We ran hybrid DFT (HSE06) on C13H9CoNO5 (C2/c) and found that its calculated band gap Eg is 3.05 eV. We ran GW (G₀W₀@r2SCAN) on ordered ZnTe0.125Se0.875 (F-43m) and found that its calculated band gap Eg is 2.40 eV. When lithium strontium chromium nitride (Li3SrCrN3) (R-3) is calculated with hybrid DFT (HSE06), the calculated band gap Eg is 1.82 eV. We ran hybrid DFT (HSE06) on Tl2GeTeO6 (R3) and found that its calculated band gap Eg is 3.19 eV. When Gd2GaSbO7 (Imma) is calculated with DFT (r2SCAN), the calculated band gap Eg is 3.22 eV. We ran hybrid DFT (HSE06) on RbCa(CO3)F (P-62m) and found that its calculated band gap Eg is 6.20 eV. When strontium lanthanum niobium oxide (Sr2LaNbO6) (P21/c) is calculated with hybrid DFT (HSE06), the calculated band gap Eg is 4.74 eV. We ran hybrid DFT (HSE06) on RbNdS2 (R-3m) (remark: 4f levels left out) and found that its calculated band gap Eg is 3.12 eV. We ran hybrid DFT (HSE06) on cerium gold germanide (CeAuGe) (P63mc) and found that its calculated band gap Eg is 0.00 eV. When cesium sodium indium bromide (Cs2NaInBr4) (P2/m) is calculated with hybrid DFT (HSE06), the calculated band gap Eg is 3.45 eV. We ran hybrid DFT (HSE06) on CsSb2Br7 (P-1) and found that its calculated band gap Eg is 3.43 eV. We ran hybrid DFT (HSE06) on barium tin telluride (Ba2SnTe5) (Cm) and found that its calculated band gap Eg is 0.00 eV.